DFT results

compound  functional  result
oxygen on Th(111) at -2.5% strain  PET-MAD (a learned potential)  O adsorption energy at 1/4 ML -6.15 eV; O adsorption energy from 1/4 to 1/2 ML -6.30 eV; O adsorption energy from 1/2 to 1 ML -6.25 eV; upright O vibration at 1/4 ML 364 cm⁻¹
O adlayer on a monolayer Re film on W(110) under an imposed strain of -3%  the mean of r2SCAN and BEEF-vdW  O adsorption energy at 1/4 ML -3.25 eV; O adsorption energy from 1/4 to 1/2 ML -3.09 eV; O adsorption energy from 1/2 to 1 ML -2.47 eV; change in work function at 1/4 ML 0.15 eV; upright O vibration at 1/4 ML 526 cm⁻¹; energy of swapping the top two layers under oxygen -0.11 eV/atom
oxygen adsorbed on +1.5%-strained Pd(111) with a subsurface Ni layer  PET-MAD (a learned potential)  O adsorption energy at 1/4 ML -1.99 eV; O adsorption energy from 1/4 to 1/2 ML -1.52 eV; O adsorption energy from 1/2 to 1 ML -0.375 eV; upright O vibration at 1/4 ML 430 cm⁻¹
oxygen on a monolayer of Ti on Mo(110)  r2SCAN (our DFT code)  O adsorption energy at 1/4 ML -6.09 eV; O adsorption energy from 1/4 to 1/2 ML -5.70 eV; O adsorption energy from 1/2 to 1 ML -4.70 eV; change in work function at 1/4 ML -0.27 eV; upright O vibration at 1/4 ML 505 cm⁻¹
O on Al–Ti–Al(111)  PET-MAD (a learned potential)  O adsorption energy at 1/4 ML -5.29 eV; O adsorption energy from 1/4 to 1/2 ML -5.45 eV; O adsorption energy from 1/2 to 1 ML -6.17 eV; upright O vibration at 1/4 ML 363 cm⁻¹
oxygen on a monolayer of Re on Pt on Pd(111) at -2% strain  r2SCAN (our DFT code)  O adsorption energy at 1/4 ML -3.38 eV; O adsorption energy from 1/4 to 1/2 ML -3.40 eV; O adsorption energy from 1/2 to 1 ML -3.13 eV; upright O vibration at 1/4 ML 537 cm⁻¹
O adlayer on a monolayer V film on Nb(110) under an imposed strain of -2%  PET-MAD (a learned potential)  O adsorption energy at 1/4 ML -6.53 eV; O adsorption energy from 1/4 to 1/2 ML -6.19 eV; O adsorption energy from 1/2 to 1 ML -5.40 eV; upright O vibration at 1/4 ML 467 cm⁻¹
oxygen adsorbed on +4%-strained Mo(110) with a subsurface Re layer  PET-MAD (a learned potential)  O adsorption energy at 1/4 ML -5.30 eV; O adsorption energy from 1/4 to 1/2 ML -5.00 eV; O adsorption energy from 1/2 to 1 ML -4.49 eV; upright O vibration at 1/4 ML 475 cm⁻¹
oxygen on Ni(111)  RPA (GPAW)  O adsorption energy at 1/4 ML -1.78 eV; O adsorption energy from 1/4 to 1/2 ML -0.892 eV
O/Ce(111) (ε = -3%)  PET-MAD (a learned potential)  O adsorption energy at 1/4 ML -6.48 eV; O adsorption energy from 1/4 to 1/2 ML -6.39 eV; O adsorption energy from 1/2 to 1 ML -4.90 eV; upright O vibration at 1/4 ML 327 cm⁻¹
O/Be(0001) (ε = -2%)  r2SCAN (our DFT code, free layers: 2, k points: 12, layers: 4)  O adsorption energy at 1/4 ML -3.88 eV; O adsorption energy from 1/4 to 1/2 ML -3.54 eV; O adsorption energy from 1/2 to 1 ML -0.813 eV; change in work function at 1/4 ML 0.29 eV
O/Cu(111) (ε = +4%)  PET-MAD (a learned potential)  O adsorption energy at 1/4 ML -2.90 eV; O adsorption energy from 1/4 to 1/2 ML -1.72 eV; O adsorption energy from 1/2 to 1 ML -0.00184 eV; upright O vibration at 1/4 ML 426 cm⁻¹